DFT results

With r2SCAN meta-GGA, we obtain for TbCu(SO4)(OH)3 in Pnma an electron effective mass along [010] of 9.9 m₀ and an effective mass of electrons along the crystallographic c axis of 34 m₀. Calculations on tetragonal CaLa4Y in No. 123 with r2SCAN meta-GGA yield a stiffness coefficient c11 of 51.1 GPa, a stiffness coefficient c12 of 1.2 GPa, a stiffness coefficient c13 of 18.7 GPa, a stiffness coefficient c33 of 34.0 GPa, a stiffness coefficient c44 of 22.2 GPa and a stiffness coefficient c66 of 8.0 GPa. Calculations on BaNi(PO4)2 in C2/m with r2SCAN+U yield a shortest P–O bond length of 1.52 Å, a shortest Ni–O bond length of 1.83 Å and a shortest Ba–O bond length of 2.77 Å. Calculations on orthorhombic Ni3Pt3Ga2 in No. 47 with r2SCAN meta-GGA yield a magnetic polarization J of 0.21 T and a spin polarization at the Fermi level of -50 %.